Calculated properties

Ni5SbP [P4/mmm] by r²SCAN -> number of electrons in occupied 3p states per P atom 3.9, barycentre of the filled part of the P 3p band referenced to the Fermi energy -5.88 eV
SrGa2Ge2 [Pnma] by r²SCAN -> ρλ product along the least favorable axis 123 ×10⁻¹⁶ Ω m²
Ti2Ni9Ga [P4/mmm] by r²SCAN -> first-neighbor distance r(Ni–Ga) 2.50 Å, smallest nickel–nickel separation d_min 2.50 Å, first-neighbor distance r(Ti–Ni) 2.50 Å
RhPd7 [Fm-3m] by r²SCAN -> incompressibility 186 GPa
YAu8Zn2 [C2/m] by r²SCAN -> average partial charge on yttrium by Bader partitioning 1.85 e, average partial charge on gold by Bader partitioning -0.40 e, average partial charge on zinc by Bader partitioning 0.67 e
CaYCuS3 [Cmcm] by r²SCAN (remark: elastically unstable) -> calculated density 3.87 g/cc
SrZn2Bi2 [I4/mmm] by r²SCAN+rVV10 -> Vzz(Sr) -0.56 ×10²¹ V/m², EFG asymmetry parameter η at the Sr site 0.00, magnitude of CQ(Sr) 4.10 MHz, highest nuclear quadrupole resonance frequency of strontium 0.683 MHz, Vzz(Zn) -5.72 ×10²¹ V/m², EFG asymmetry parameter η at the Zn site 0.00
ScWN3 [P21/m] by r²SCAN -> elastic modulus c46 20.4 GPa
FeSi-type osmium monosilicide by HSE06 -> calculated minimum direct energy gap 1.19 eV, calculated energy gap including spin-orbit interaction 0.77 eV, calculated lowest direct energy gap with spin–orbit effects 0.83 eV; vs expt.: band gap = 0.34 eV (direct), band gap = 0.34 eV (cubic)
Cs6VP4 [P63mc] by r²SCAN+rVV10 -> average partial charge on cesium by Bader partitioning 0.70 e, average partial charge on vanadium by Bader partitioning 1.29 e, average partial charge on phosphorus by Bader partitioning -1.37 e
Y2PdO4 [Pbca] by HSE06 -> calculated minimum direct energy gap 2.03 eV, calculated energy gap including spin-orbit interaction 1.89 eV
AgCNH2S2 [I-42d] by r²SCAN -> first-neighbor distance r(N–H) 1.02 Å, first-neighbor distance r(C–N) 1.32 Å, first-neighbor distance r(C–S) 1.72 Å, first-neighbor distance r(Ag–S) 2.60 Å
V2Ru3Ga [P4/mmm] by r²SCAN -> mean atoms-in-molecules (AIM) basin volume for V 9.1 Å^3, mean atoms-in-molecules (AIM) basin volume for Ru 17.0 Å^3, mean atoms-in-molecules (AIM) basin volume for Ga 11.2 Å^3
potassium thioantimonate [I-43m] by r²SCAN+rVV10 shifted to the HSE06 gap -> direct optical absorption onset E_onset at 10 μm⁻¹ 3.83 eV, α at 589 nm (direct transitions only) 0.00 per μm, ideal solar cell efficiency for a 0.5 μm thick absorber with direct absorption only 0.7 %
CrTiVSe4 [Cm] by r²SCAN -> elastic modulus c44 50.3 GPa, elastic modulus c55 43.7 GPa, elastic modulus c66 47.3 GPa, elastic modulus c15 -10.7 GPa, elastic modulus c25 3.3 GPa, elastic modulus c35 9.0 GPa
Cs4CaCl6 [R-3c] by r²SCAN+rVV10 -> average volume per atom 36.0 Å3/atom